At the rev-vdW-DF2 level, HCOOH* → CHOH* + O* on Cp-precovered Ir(111) (1.9 Cp/nm²) (1.61 nm² cell) (remark: this method missed its lab check on clean surfaces' barriers; the layer has a lower arrangement that the search missed; the clean surface's cell may differ in width) shows an energy of the transition state less that on the clean surface, both relative to the gas of 0.01 eV.

At the r2SCAN+rVV10//rev-vdW-DF2 level, the reaction Rh(acac)(cod)* → Rh(cod)* + acac* on Rh(111) precovered with 7.6 O per nm² (1.57 nm² cell, acac: acetylacetonate, cod: 1,5-cyclooctadiene) (remark: the same calculation in rev-vdW-DF2 missed its lab check on clean surfaces' barriers; the layer has a lower arrangement that the search missed; the layer rearranges into a higher form than its reference, and a lower one may exist; the search may have missed a lower arrangement of the layer; the slab's lower magnetic state isn't used; the clean surface's value is doubtful) shows an energy of the transition state less that on the clean surface, both relative to the gas of 1.65 eV.

At the RPBE//rev-vdW-DF2 level, the elementary step Si2Cl6* → SiCl2SiCl3* + Cl* on the Si termination of Mo3Si(110) at 5.9 nm⁻² Br precoverage (1.35 nm² cell) (remark: DFT didn't follow the whole path; it binds differently on the clean surface; the clean surface's value is doubtful) shows an energy of the transition state less that on the clean surface, both relative to the gas of 1.57 eV.

At the RPBE//rev-vdW-DF2 level, the reaction HCl* → Cl* + H* on Si-terminated NbSi2(10-12) precovered with 9.1 Cl per nm² (1.53 nm² cell) (remark: the layer has a lower arrangement that the search missed; the surface itself rearranges; counts from the reactant's rearranged layer; the search may have missed a lower arrangement of the layer; may include a further rebuilding of the surface; the clean surface was searched harder than the layer; the clean surface's value is doubtful) shows an energy of the transition state less that on the clean surface, both relative to the gas of 1.33 eV.

According to RPBE//rev-vdW-DF2, the reaction TaBr5* → TaBr4* + Br* on Si-terminated TaSi2(10-12) precovered with 6.5 Br per nm² (1.53 nm² cell) (remark: the clean surface was searched harder than the layer; only an estimate, as no saddle converged; it binds differently on the clean surface) has an energy of the transition state less that on the clean surface, both relative to the gas of 2.03 eV.

According to optB88-vdW//rev-vdW-DF2, the reaction Ru(EtCp)(dmpd)* → Ru(EtCp)* + dmpd* on Ru(10-15) precovered with 11.8 H per nm² (1.69 nm² cell, dmpd: 2,4-dimethylpentadienyl) (remark: the same calculation in rev-vdW-DF2 missed its lab check on clean surfaces' barriers; the clean surface was searched harder than the layer) has an energy of the transition state less that on the clean surface, both relative to the gas of 1.73 eV.

At the RPBE//rev-vdW-DF2 level, dissociation of adsorbed Si3H8 into SiH3SiH2SiH2* and H* on the Ru/Si-terminated (110) surface of CsCl-type RuSi at an extra Si precoverage of 14.4 nm⁻² (0.97 nm² cell) (remark: the clean surface was searched harder than the layer; it binds differently on the clean surface) shows an energy of the transition state less that on the clean surface, both relative to the gas of 2.66 eV.

At the RPBE//rev-vdW-DF2 level, the reaction Ru(Me-amd)2(CO)2* → Ru(CH3NC(CH3)NCH2)(Me-amd)(CO)2* + H* on Al-terminated RuAl(100) precovered with 14.9 Al per nm² (1.61 nm² cell, Me-amd: N,N'-dimethylacetamidinate) (remark: the surface itself rearranges; the layer is metastable; it binds differently on the clean surface) shows an energy of the transition state less that on the clean surface, both relative to the gas of 0.19 eV.

At the RPBE//rev-vdW-DF2 level, the surface reaction Si2H6(ads) → 2 SiH3(ads) on Si-terminated tetragonal WSi2(112) with 12.9 O per nm² coadsorbed (1.24 nm² cell) (remark: the surface itself rearranges; may include a further rebuilding of the surface; only an estimate, as no saddle converged; it binds differently on the clean surface) shows an energy of the transition state less that on the clean surface, both relative to the gas of 2.30 eV.

According to r2SCAN+rVV10//rev-vdW-DF2, adsorbed SiH2Cl2 → adsorbed SiH2Cl + adsorbed Cl on Co/Si-terminated CoSi(100) bearing 0.6 iPr-dad ligands per nm² (1.56 nm² cell, iPr-dad: 1,4-diisopropyl-1,4-diazabutadiene) (remark: the same calculation in rev-vdW-DF2 missed its lab check on clean surfaces' barriers; the barrier may be far too high, as the path may not begin at the reactant's lowest pose; the slab's lower magnetic state isn't used; the clean surface's value is doubtful; the clean surface's cell may differ in width) has an energy of the transition state less that on the clean surface, both relative to the gas of -0.23 eV.

According to optB88-vdW//rev-vdW-DF2, the surface reaction CH2CH(ads) → C2H2(ads) + H(ads) on RhAl(110) (Al/Rh termination, Al precoverage 15.8 nm⁻²) (1.01 nm² cell) (remark: the same calculation in rev-vdW-DF2 missed its lab check on clean surfaces' barriers) has an energy of the transition state less that on the clean surface, both relative to the gas of 0.19 eV.

At the RPBE//rev-vdW-DF2 level, the reaction Ni(iPr-amd)2* → Ni(CH3CH(CH2)NC(CH3)NCH(CH3)CH3)(iPr-amd)* + H* on Al/Ni-terminated NiAl(110) precovered with 1.8 CH3CH(CH2)CH3 per nm² (1.64 nm² cell, iPr-amd: N,N'-diisopropylacetamidinate) (remark: the clean surface was searched harder than the layer; it binds differently on the clean surface) shows an energy of the transition state less that on the clean surface, both relative to the gas of 1.41 eV.

At the RPBE//rev-vdW-DF2 level, the reaction MoO2(acac)2* → MoO(acac)2* + O* on Mo(110) precovered with 11.4 Si per nm² (1.75 nm² cell, acac: acetylacetonate) (remark: the surface itself rearranges; only an estimate, as no saddle converged; it binds differently on the clean surface) shows an energy of the transition state less that on the clean surface, both relative to the gas of 2.82 eV.

According to RPBE//rev-vdW-DF2, the reaction SiH2I2* → SiH2I* + I* on Si-terminated tetragonal MoSi2(112) precovered with 6.5 Br per nm² (1.24 nm² cell) (remark: the layer has a lower arrangement that the search missed; the barrier may be too high, as the path starts above the reactants' lowest state; the surface itself rearranges; the layer rearranges into a higher form than its reference, and a lower one may exist; it binds differently on the clean surface) has an energy of the transition state less that on the clean surface, both relative to the gas of 3.17 eV.

At the RPBE//rev-vdW-DF2 level, the reaction Si2Cl6* → 2 SiCl3* on Ni-terminated δ-Ni2Si(100) (axes b < a < c) precovered with 13.4 Si per nm² (1.05 nm² cell) (remark: a lower path, on which other bonds change too, may exist; only an estimate, as no saddle converged; it binds differently on the clean surface; the clean surface's value is doubtful) shows an energy of the transition state less that on the clean surface, both relative to the gas of 1.08 eV.

According to r2SCAN+rVV10//rev-vdW-DF2, the reaction Cu(hfac)(cod)* → Cu(cyclo[CH2CH2CHCHCH2CHCHCH])(hfac)* + H* on Al-terminated θ-CuAl2(001) precovered with 1.6 CH3CH(CH2)CH3 per nm² (1.83 nm² cell, cod: 1,5-cyclooctadiene, hfac: hexafluoroacetylacetonate) (remark: the same calculation in rev-vdW-DF2 missed its lab check on clean surfaces' barriers; the layer has a lower arrangement that the search missed; the clean surface's value is doubtful; it binds differently on the clean surface) has an energy of the transition state less that on the clean surface, both relative to the gas of -0.29 eV.